First-principles data

At the PBE0 level, CaCsP (space group No. 129) (at 4 GPa) shows a calculated band gap of 3.5 eV.
According to PBEsol, RuCo2Ga (space group Fm-3m) (on the lattice of FeCo2Ga) has a calculated band gap of 0.0 eV.
At the HSE06 level, IrSbP (space group No. 14) shows a calculated band gap of 1.5 eV.
At the BLYP level, Nb2CuAl (space group I4/mmm) shows a calculated band gap of 0.0 eV.